Simulation summary

CdRhNiHg (F-43m), on the lattice of CdRhNiIn; PBEsol; mean density of states in a window of roughly ±0.2 eV centred on EF: 0.298 states/eV per atom; mean carrier speed at the Fermi energy: 6.008 10⁵ m/s; largest atomic spin magnetic moment: 0.000 μB